Task: estimate the ωB97M-V/SMD//B3LYP-D4 result for the Si(NH2)F2-N(SiH3)2 cluster (model of silicon nitride) at the second transition state of aqueous Si-N cleavage by H3PO4 with H3O⁺ (3 further explicit waters, etchant at 1 mol/L, its parts already together, associative path; at this point: Si-O forms).
Answer: Si-N Wiberg bond order (bond to the leaving group) 0.72, IAO net charge q(Si) of the central atom 1.91 e, IAO atomic charge on the departing N atom -1.34 e and Wiberg index for the partially formed Si-O bond 0.07